Compound	Space group	System	Functional	Remark	E_form [eV/atom]	measured
NbNaO₃	R3c	-	SevenNet-l3i5+D3(BJ) (machine-learned potential)	-	-2.46	NbNaO3 (Pbcm): formation enthalpy -1315.9 kJ/mol (298 K)
YScN2	C2/m	-	LAK	doubtful: it includes the strain energy of another functional's geometry	-1.93	-
Na2ZnGeO4	C2/m	-	DFT-PBE	-	-1.59	-
β-MgCl2	P-3m1	-	DFT (LDA)	doubtful: it includes the strain energy of another functional's geometry	-2.08	MgCl2 (R-3m): formation enthalpy -641.83 kJ/mol (298 K)
InAlO3	R32	-	SevenNet-l3i5 (machine-learned potential)	-	-2.20	-
zinc-blende GaAs	F4̄3m	-	DFT-r2SCAN	-	-0.46	formation enthalpy -74 kJ/mol (zincblende)
Mg5ZnO6	C2/m	-	DFT-r2SCAN	-	-2.79	-
α-SnSe	-	-	DFT (LDA)	doubtful: it includes the strain energy of another functional's geometry	-0.41	formation enthalpy -21.7 kcal/mol (298 K, hot-zone calorimetry)
ordered In₀.₄Ga₀.₄Al₀.₂P	R3m	-	DFT (LDA)	doubtful: it includes the strain energy of another functional's geometry	-0.33	-
pseudobrookite-type Ti₂MgO₅	-	-	DFT-r2SCAN	-	-3.32	formation enthalpy -2509.3 kJ/mol (298 K, solution calorimetry)
SnSi5	Amm2	-	DFT-r2SCAN	-	0.10	-
ordered In₀.₅Ga₀.₅Sb	Cm	-	DFT-PBEsol	-	0.00	-
Al2S3	R-3c	-	PBE+D3	-	-1.20	Al2S3 (P61): formation enthalpy -172.9 kcal/mol, or -1.5 eV/atom (298 K, combustion microbomb calorimetry)
cubic BSb	-	-	RPBE	-	0.36	-
WGeSi	Cmcm	-	MACE-MPA-0 (machine-learned potential)	-	-0.13	-
HfZrZn2	P4mm	-	PW91	doubtful: it includes the strain energy of another functional's geometry	-0.16	-
ScCu₂N₂I	I4̄m2	-	SevenNet-l3i5 (machine-learned potential)	-	-0.25	-
cubic BAs	-	-	DFT-r2SCAN	-	-0.11	-
NbSiC₂	R3m	-	DFT-PBEsol	-	0.12	-
CuGaO2	R3m	sheet, 1 layer	rev-vdW-DF2	-	-1.23	-
ordered Na₀.₅Li₀.₅Ta₀.₅Nb₀.₅O₃	R3	-	DFT-PBEsol	-	-2.68	-
Hg4SeS3	P-43m	-	PET-MAD-S 1.6 (machine-learned potential)	-	-0.23	-
Ga₂InSb₃	Cm	-	DFT-PBE	doubtful: it relaxed to a cell whose proportions differ from the given one's by over 8%	-0.14	-
Ni₆Ca₂P₅	I4/mmm	-	PET-OMat-S (machine-learned potential)	-	-0.77	-
HfSn	P213	-	DFT-PBEsol	-	-0.36	-
ordered Ti₀.₅Hf₀.₅Ta₀.₅Nb₀.₅O₄	P1̄	-	AM05	doubtful	-3.02	-
ordered Sc₀.₄In₀.₂Al₀.₄N	C2/m	-	PET-OMAD-S (machine-learned potential)	-	-1.26	-
ordered Ge₀.₂₅Si₀.₇₅	C2/m	-	PET-MAD-S 1.6 (machine-learned potential)	-	0.00	-
CoMoTi	Ima2	-	DFT-PBEsol	-	-0.19	-
ordered Ga₀.₈Al₀.₂As	Cm	-	DFT (LDA)	-	-0.34	-
BiRu₃Hf₃As₂	P3	-	SCAN	doubtful: it includes the strain energy of another functional's geometry	-0.62	-
BiSbTa₂Se₈	-	free-standing 2D crystal	DFT-PBE	doubtful: it includes the strain energy of another functional's geometry	-0.40	-